Calculated properties

Within optB88-vdW//rev-vdW-DF2, N2O on Mo(110) precovered with 1.7 ethylbenzene molecules per nm² (1.75 nm² cell, PhEt: ethylbenzene) (remark: the same calculation in rev-vdW-DF2 missed its lab check on clean surfaces; it may split as it lands; the search may have missed a lower arrangement of the layer) is found to have an adsorbate binding energy (negative = attractive) of -3.04 eV. A Cl atom (in AlClHO; bonded to Al) of the adsorbed product of the step O-AlMeCl* + H2O → O-AlCl(OH)* + CH4 (earlier: AlMe2Cl monomer binds at O-H and loses Me as CH4) on hydroxylated monoclinic HfO2(-111), with 2.3 terminal OH and 2.3 bridging OH per nm² (coverage 0.76 per nm²) was studied in HSE06 ΔSCF on r2SCAN+rVV10 geometries (remark: its lab check passed, but had no case like this; the product may have lower forms), where its binding energy E_b of the chlorine 2p3/2 level with respect to the vacuum level of the surface without adsorbates (calibrated to one measured line) equals 204.48 eV. the wet-etch step in which aqueous H3O⁺ cleaves the Si-Si bond of the Si cluster model Si(SiH3)2F-SiH3 by acid hydrolysis (with 3 extra explicit water molecules and 1 M etchant, via an associative route) was studied in DLPNO-CCSD(T)/CBS//B3LYP-D4 plus ωB97M-V/SMD solvation (remark: this method missed its lab check; no saddle was found, so a constrained structure stands in for it; probably too high, as the hydronium must stay beside the bond), where its free energy of the Si–O bond-forming transition state TS1 relative to the isolated reactants at 25 °C equals 107.6 kJ/mol. Within HISS + transition-state theory with a kT/h prefactor, Ge dangling-bond defect of the Ge_2O≡Ge type near the interface of HfO2 on Ge(001) (0.4 Å into the Ge from interface 2, the lower (001) face of Ge against HfO2, total charge 0, reaction: Ge-H → bare Ge + H on a nearby anion) (remark: one path at one site in one model; not checked against measurements) is found to have a log10 of the forward rate constant (s⁻¹) from the ZPE-corrected barrier at 125 °C of 10.0, a log10 of the forward rate constant (s⁻¹) from the ZPE-corrected barrier at 400 °C of 11.4, a log10(k_reverse [s⁻¹]) at 125 °C, incl. ZPE of 0.7 and a log10(k_reverse [s⁻¹]) at 400 °C, incl. ZPE of 5.9. outward diffusion of B at the Si-terminated MnP-type RhSi(011) surface (lattice parameters ordered b < a < c, 1.3 atoms nm⁻² B, B moving from its lowest-energy site at 0–2.15 Å depth up to its lowest-energy site on the surface) was studied in r2SCAN+rVV10 + harmonic transition-state theory on rescaled rev-vdW-DF2 geometries and vibrations (remark: not checked against measurements; metastable, as a structure with a displaced host atom lies lower), where its base-10 logarithm of the rate constant in s⁻¹ at 200 °C equals 5.1, its base-10 logarithm of the rate constant in s⁻¹ at 300 °C equals 6.5 and its base-10 logarithm of the rate constant in s⁻¹ at 400 °C equals 7.4. An Al atom (bonded to 3 Cl, and to O of the surface) of intact adsorbed AlCl3 on SiO2(10-10) (α-quartz) hydroxylated with 7.6 vicinal silanols per nm² (surface coverage 0.76 nm⁻²) was studied in r2SCAN ΔSCF on r2SCAN+rVV10 geometries (remark: not checked against measurements), where its ΔBE(Al 2p3/2) vs. gas-phase AlCl3 (reference Al bonded to 3 Cl) equals -1.63 eV, its Al 2p3/2 initial-state shift vs. Al bound to 3 Cl in AlCl3(g) equals -0.85 eV and its core-hole screening part of the Al 2p3/2 CLS relative to Al coordinated to 3 Cl in an isolated AlCl3 molecule equals -0.78 eV. Within RPBE//r2SCAN+rVV10, the removal of one surface atom as GeS(g) on originally adsorbate-free Ge(100) with buckled dimer rows in p(2×2) order, with 1.6 S nm⁻² added by adsorption (in-plane supercell area: 1.28 nm2) (remark: not checked against measurements; a rebuilt layer, which a real surface needn't reach; an upper bound) is found to have an E_rem, lowest value among the sites found, any ligands sourced from the surface of 1.17 eV. Vacancy-mediated migration of Co in nickel disilicide (NiSi2) in Fm-3m, #225 (on the Ni sublattice, in a pair with one Ni vacancy) was studied in DFT (r2SCAN) (remark: not checked against measurements), where its E_b(solute–vacancy), with E_b > 0 for attraction equals 0.00 eV. (Sr, Ge) co-doped layered hexagonal GaN with 8.33% Sr and 8.33% Ge on the cation sites, layers held flat (no applied stress, one SQS realization with cell contents Ga40Sr4Ge4N48) was studied in HSE06 on r2SCAN+rVV10 geometries (remark: not checked against measurements), where its VBM relative to wurtzite, aligned at the anions equals 0.15 eV and its ΔE_c relative to wurtzite (anion-aligned) equals -0.13 eV. An ordered monolayer of the carboxylic acid C8H8O2 (R-COOH → RCOO* + ½ H2, R = benzyl) on adsorbate-free Pt(111) surface (Γ = 5 molecules nm⁻², 2/cell) was studied in rev-vdW-DF2 (remark: this kind of calculation missed its lab check; such tilts were far too large), where its tail tilt ⟨θ⟩ from the surface normal equals 38.5 degrees. Within harmonic transition-state theory on RPBE//rev-vdW-DF2, the reaction Rh(acac)* + H* → Rh* + Hacac* on Rh(100) (Hacac: acetylacetone (enol), acac: acetylacetonate) is found to have a log10 of the forward reaction rate per site in s⁻¹ at unit coverages and 200 °C of 1.7, a log10 of the forward reaction rate per site in s⁻¹ at unit coverages and 300 °C of 3.7, a log10 of the forward reaction rate per site in s⁻¹ at unit coverages and 400 °C of 5.1 and a log10 of the backward rate constant in site⁻¹ s⁻¹ at 300 °C and unit coverages of 5.1. Within TASK on r2SCAN geometries, InGaZnO4 (R3m) with H on 1% of the O sites (4.9×10²⁰ cm⁻³) (crystal with Ga and Zn in separate layers, periodic array of neutral dopants, site beside 1 Ga and 3 Zn, at the undoped r2SCAN lattice, no spin-orbit coupling) (remark: not checked against measurements) is found to have a band velocity at the Fermi surface normalized to the undoped band's (corrected for the dopant array's band folding) of 0.93, an unfolded-band spectral weight at k_F of 96 %, a projection of the band onto H atoms at the Fermi surface of 0.3 % and a contribution of the replaced host atom to the band at the Fermi surface before doping of 0.4 %.